DFT results

| crystal | space group | system | functional | remark | result |
|---|---|---|---|---|---|
| VMg₂O₃ | C2/m | neutral vanadium-on-Mg antisite, 48-atom cell | DFT (r2SCAN) | - | largest spin moment on one atom 2.480 μB |
| plutonium triiodide | Cmcm | - | MVS | - | largest spin moment on one atom 4.991 μB |
| SnMnSe₄ | C2/m | 2D sheet, 2 layers | hybrid DFT (HSE06) | - | largest spin moment on one atom 3.768 μB |
| CrLa₃BeS₇ | P6₃ | - | PBEsol+SOC | not the ground state | largest spin moment on one atom 2.811 μB; largest orbital moment on one atom, in size 0.016 μB |
| RbKAuSb | P21/m | neutral K vacancy, 32-atom cell | DFT (r2SCAN) | doubtful: the result may have an error that comes from the set-up or the analysis | largest spin moment on one atom 0.089 μB |
| tetragonal silver indium selenide | - | As on the Se site, 1 in 20 | hybrid DFT (HSE06) | - | largest spin moment on one atom 0.262 μB |
| Zn₂Ge₃O₈ | - | (100)-oriented film, about 10 Å thick (on the ordered crystal's own axes), with Cu for the outermost Zn | hybrid DFT (HSE06) | - | largest spin moment on one atom 0.757 μB |
| Cs4RhO4 | I4/m | (100) surface, 4.3 Å film | r2SCAN+D3(BJ) | not the ground state | largest spin moment on one atom 1.441 μB |